We ran DFT (LDA) on CoAg3Cu2Sn6 in P-3m1, trigonal (+2% axial strain in the [11-20] direction) and found that its density of states within about 0.4 eV of the Fermi level is 0.467 states/eV per atom. When AuTlMn3O8 in Cm, monoclinic is calculated with DFT-r2SCAN, the density of states within about 0.4 eV of the Fermi level is 0.184 states/eV per atom, the spin polarisation near the Fermi level is 6.12 % and the largest spin moment on one atom is 2.920 μB. When ZnMnTe2 in Pmmm, orthorhombic (+2.25% equibiaxial strain in (010), other strain components zero) is calculated with revTPSS, the density of states within about 0.4 eV of the Fermi level is 0.252 states/eV per atom and the largest spin moment on one atom is 4.118 μB. When TaNbC2 in P-6 (-1.5% biaxial strain in the (0001) plane) is calculated with DFT (LDA), the density of states within about 0.4 eV of the Fermi level is 0.523 states/eV per atom, the energy relative to the unstrained cell is 7.574 meV/atom and the mean in-plane stress, positive in tension is -5.444 GPa. We ran DFT-PBE on Ti3VO8 in P-4m2, tetragonal (+3% strain along the [001] axis, no transverse cell relaxation) (remark: doubtful: the average over energy may be far from the value at the Fermi level itself, and can even change the other way) and found that its density of states within about 0.4 eV of the Fermi level is 0.242 states/eV per atom and its spin polarisation near the Fermi level is 91.43 %. When ordered MoSe0.5Te1.5 in P21/m, monoclinic is calculated with vdW-DF-cx, the density of states within about 0.4 eV of the Fermi level is 0.357 states/eV per atom. We ran DFT (LDA) on TaW2MoS8 in P3m1, trigonal (+3% axial strain in the [1-100] direction) and found that its density of states within about 0.4 eV of the Fermi level is 0.175 states/eV per atom. We ran DFT-r2SCAN on MnFe2Pd4Ni5 in Pmm2 (+2% biaxial strain in the (001) plane) and found that its density of states within about 0.4 eV of the Fermi level is 0.559 states/eV per atom, its spin polarisation near the Fermi level is -51.64 % and its largest spin moment on one atom is 3.802 μB. We ran DFT-PBE on Ta2Mo2GeSi7 in P4mm and found that its density of states within about 0.4 eV of the Fermi level is 0.251 states/eV per atom. When La5Sn3 in P63/mcm is calculated with DFT-PBE, the density of states within about 0.4 eV of the Fermi level is 1.090 states/eV per atom. When WCu9Al2 in P-3m1, trigonal (at 2.5 GPa) is calculated with DFT-PBEsol, the density of states within about 0.4 eV of the Fermi level is 0.323 states/eV per atom. When AuCu3Sn4 in P-6m2 (+3.6% shear strain between [1-100] and [0001]) is calculated with DFT-PBEsol, the density of states within about 0.4 eV of the Fermi level is 0.342 states/eV per atom, the energy relative to the unstrained cell is 3.644 meV/atom and the shear stress is 1.711 GPa. When MnPt2Ni9 in Cmmm, orthorhombic is calculated with DFT-PBE, the density of states within about 0.4 eV of the Fermi level is 1.365 states/eV per atom, the spin polarisation near the Fermi level is -42.00 % and the largest spin moment on one atom is 3.388 μB. We ran DFT-r2SCAN on KCo2In9 in P6/mmm, hexagonal (biaxially strained by -1.5% in the (10-10) plane) and found that its density of states within about 0.4 eV of the Fermi level is 0.288 states/eV per atom, its energy relative to the unstrained cell is 3.637 meV/atom and its mean in-plane stress, positive in tension is -1.719 GPa. When ordered Ta0.25Nb0.75O2 in Cmmm, orthorhombic (+1% strain along the [001] axis, no transverse cell relaxation) is calculated with DFT-PBE, the density of states within about 0.4 eV of the Fermi level is 0.476 states/eV per atom. When Hf4Zr2C3N3 in Cm, monoclinic (+2.4% equibiaxial strain in (010), other strain components zero) is calculated with RPBE, the density of states within about 0.4 eV of the Fermi level is 0.237 states/eV per atom. When SnGeSe4 in P-3m1 (+4.5% shear strain between [0001] and [1-100]) is calculated with RPBE+D3, the density of states within about 0.4 eV of the Fermi level is 0.247 states/eV per atom. When HfZrNb2O8 in Pmm2 (+1.5% biaxial strain in the (001) plane) is calculated with DFT-r2SCAN (remark: doubtful: the average over energy may be far from the value at the Fermi level itself, and can even change the other way), the density of states within about 0.4 eV of the Fermi level is 0.499 states/eV per atom. We ran DFT-PBE on TaSTe in F-43m, cubic (remark: doubtful) and found that its density of states within about 0.4 eV of the Fermi level is 0.650 states/eV per atom. We ran DFT (LDA) on ZrNbO4 in P21, monoclinic (remark: doubtful) and found that its density of states within about 0.4 eV of the Fermi level is 0.401 states/eV per atom. We ran DFT-r2SCAN on HfZrSiGe in Pmma and found that its density of states within about 0.4 eV of the Fermi level is 0.384 states/eV per atom. When CrSe2 in Pa-3 is calculated with DFT-PBE, the density of states within about 0.4 eV of the Fermi level is 0.344 states/eV per atom, the spin polarisation near the Fermi level is 3.01 % and the largest spin moment on one atom is 2.930 μB. When LaRu4P12 in Im-3 (-0.5% biaxial strain in the (001) plane) is calculated with DFT-PBE (remark: doubtful), the density of states within about 0.4 eV of the Fermi level is 0.183 states/eV per atom. We ran DFT (LDA) on Al3B5As8 in Cm, monoclinic (biaxially strained by -2% in the (010) plane) and found that its density of states within about 0.4 eV of the Fermi level is 0.096 states/eV per atom, its energy relative to the unstrained cell is 8.612 meV/atom and its mean in-plane stress, positive in tension is -4.242 GPa. When ScFeGe in P-62m, hexagonal (spin-unpolarized) is calculated with LAK, the density of states within about 0.4 eV of the Fermi level is 0.405 states/eV per atom. When PbSi5Ge6 in P3m1, trigonal is calculated with DFT (LDA), the density of states within about 0.4 eV of the Fermi level is 0.132 states/eV per atom. When Ta5NbN6 in Cm, monoclinic (biaxially strained by +1% in the (010) plane) is calculated with RPBE, the density of states within about 0.4 eV of the Fermi level is 0.116 states/eV per atom. When ReMoO6 in P4mm, tetragonal is calculated with WC (remark: doubtful), the density of states within about 0.4 eV of the Fermi level is 0.160 states/eV per atom. When PbSi7C4Ge4 in P3m1 is calculated with DFT (LDA), the density of states within about 0.4 eV of the Fermi level is 0.256 states/eV per atom. We ran LDA (VWN) on TiTa5Pt6 in P2/m, monoclinic (at 12 GPa) and found that its density of states within about 0.4 eV of the Fermi level is 0.609 states/eV per atom. When Mo2C in Pbcn, orthorhombic (biaxially strained by +1% in the (001) plane) is calculated with DFT-PBE, the density of states within about 0.4 eV of the Fermi level is 0.591 states/eV per atom, the energy relative to the unstrained cell is 3.763 meV/atom and the mean in-plane stress, positive in tension is 5.004 GPa. We ran rev-vdW-DF2 on InCuO in C2/c, monoclinic (at 2.5 GPa) and found that its density of states within about 0.4 eV of the Fermi level is 0.206 states/eV per atom.